| Compound | Symmetry | Theory | Result | experiment |
|---|---|---|---|---|
| AtCsO₆Sr₂ | No. 146 | r²SCAN | V/N 18.9 Å³/atom | - |
| CCoRu₂Zr | No. 123 | r²SCAN | total magnetic moment per atom 0.23 μB/atom | - |
| Co₃In₉Sc₂ | No. 63 | r²SCAN | V/N 19.4 Å³/atom | - |
| LaCu3Ga2 | P63/mmc | r²SCAN | average La Bader charge 1.45 e; average Cu Bader charge -0.29 e; average Ga Bader charge -0.29 e | - |
| C₇V₈ | No. 212 | r²SCAN | modulus of rigidity (G) 190 GPa; Young's modulus 458 GPa; ν 0.21; density 5.71 g/cm^3; bulk modulus of elasticity 262 GPa; A^U 0.03 | density = 5480 kg/m³ (cubic) |
| B₂S₄Sn | No. 14 | r²SCAN | splitting of the top two valence bands 0.00 eV | - |
| TeSe2 | C2/m | r²SCAN+rVV10 | modulus of rigidity (G) 9.0 GPa; Young's modulus 23.8 GPa; ν 0.32; density 4.92 g/cm^3; bulk modulus of elasticity 19.3 GPa; A^U 6.7 | - |
| F₈Li₂RhZn | No. 65 | HSE | size of the largest magnetic moment inside any rhodium atomic sphere 0.61 Bohr magnetons | - |